Calculated properties

r2SCAN+rVV10 run on one F atom on free-standing graphene with a divacancy whose 4 rim atoms each carry one H, where it lands finished: harmonic wavenumber of the guest with the sheet held still (highest mode) = 572 cm-1, harmonic wavenumber of the guest with the sheet held still (2nd highest mode) = 251 cm-1, harmonic wavenumber of the guest with the sheet held still (3rd highest mode) = 244 cm-1
r2SCAN+rVV10 run on one S atom on free-standing graphene with a single C vacancy whose 3 rim atoms are replaced by N, at the transition state for passing through (remark: bonds of the sheet break open) finished: harmonic wavenumber of the guest with the sheet held still (highest mode) = 486 cm-1, harmonic wavenumber of the guest with the sheet held still (2nd highest mode) = 441 cm-1, harmonic wavenumber of the guest with the sheet held still (3rd highest mode) = 356 cm-1